When CoCp2 adsorbed on bare AlN(10-10) (coverage 1.08 per nm², intact) is calculated with RPBE-D3//r2SCAN+rVV10 (remark: not checked against measurements; partly dissociated, with a bond stretched by over 18%; a dense layer's value rather than a lone molecule's; at best metastable, as a reacted form is lower in r2SCAN+rVV10), the electronic adsorption energy ΔE_ads, exothermic negative is -1.35 eV.

We ran rev-vdW-DF2//r2SCAN+rVV10 on HCHO adsorption on Si(100)-2×1 with a single H on each atom of every dimer (molecular adsorption, coverage 0.85 nm⁻²) (remark: not checked against measurements; at best metastable, as a reacted form is lower in r2SCAN+rVV10) and found that its electronic adsorption energy ΔE_ads, exothermic negative is -0.23 eV.

When dicobalt hexacarbonyl tert-butylacetylene adsorbed on fluorinated monoclinic ZrO2(-111), with 18.0 F per nm² (molecular adsorption, coverage 0.75 nm⁻²) is calculated with RPBE-D3//r2SCAN+rVV10 (remark: not checked against measurements; the surface is metastable, as it has a lower form), the electronic adsorption energy ΔE_ads, exothermic negative is -0.53 eV.

When TiCl4 adsorbed on bare NiAl(110) (coverage 1.08 per nm², intact) is calculated with vdW-DF2 (remark: the same calculation in r2SCAN+rVV10 missed its lab check), the electronic adsorption energy ΔE_ads, exothermic negative is -0.71 eV.

We ran optB88-vdW//rev-vdW-DF2 on O2(ads) on CH2CHCH2-precovered Rh(111) with a CH2CHCH2 areal density of 2.0 × 10^14 cm⁻² (1.01 nm² of surface per periodic cell) (remark: the same calculation in rev-vdW-DF2 missed its lab check on clean surfaces) and found that its adsorbate binding energy (negative = attractive) is -1.89 eV.

We ran optB88-vdW//rev-vdW-DF2 on SiBrI3 on the Si-terminated (10-12) surface of NbSi2 (remark: the same calculation in rev-vdW-DF2 missed its lab check) and found that its adsorbate binding energy (negative = attractive) is -0.93 eV and its formation energy with HBr(g), SiH4(g), HI(g) and H2(g) as reference species is -3.75 eV.

When adsorbed CH3CHO on Cu(111) is calculated with r2SCAN+rVV10//rev-vdW-DF2 (remark: the same calculation in rev-vdW-DF2 missed its lab check), the adsorbate binding energy (negative = attractive) is -0.53 eV and the ΔEf (vs. CH4(g), H2O(g), H2(g)) is 2.34 eV.

When AlMe3 adsorbed on bare tetragonal SrTiO3(001), SrO-ended (coverage 0.83 per nm², intact) is calculated with r2SCAN+rVV10 (remark: not checked against measurements; the real surface's reconstruction is left out; counts from the monomer, though the vapour can be largely dimers), the electronic adsorption energy ΔE_ads, exothermic negative is -3.20 eV.